At the transition-state theory on HSE06-D3(BJ)//r2SCAN+rVV10 level, the ligand transfer F* + SiCl2(CH3)2 → Cl* + SiFCl(CH3)2, which hands Cl to the added Zr atom (originally bonded to 6 F) on β-ZrF4(100) with one ZrF4 adunit (1.54 nm² cell) (remark: r2SCAN+rVV10 missed its lab check on barriers) shows a log10 of the rate of crossing the barrier in s⁻¹ (from the gas at 1 Torr, per free site, 150 °C) of -1.4, a log10 of the rate of crossing the barrier in s⁻¹ (from the gas at 1 Torr, per free site, 250 °C) of -1.2, a log10 of the rate of crossing the barrier in s⁻¹ (from the gas at 1 Torr, per free site, 350 °C) of -1.0, a log10 of the rate constant of crossing the barrier in s⁻¹ (from the adsorbed state, 150 °C) of 3.7, a log10 of the rate constant of crossing the barrier in s⁻¹ (from the adsorbed state, 250 °C) of 5.3 and a log10 of the rate constant of crossing the barrier in s⁻¹ (from the adsorbed state, 350 °C) of 6.3.
According to PBEsol on r2SCAN geometries, a single interstitial Zn atom in a-TaN (relaxed from the largest voids, mean over sites) (remark: not checked against measurements; a learned potential made the glass; the glass settled further at some sites) has a solution energy (against bulk Zn) of 1.00 eV.